Calculated properties

Within DFT-r2SCAN, rhombohedral InScTe₂ in R3̄m is found to have a volume of 30.8 Å³ per atom.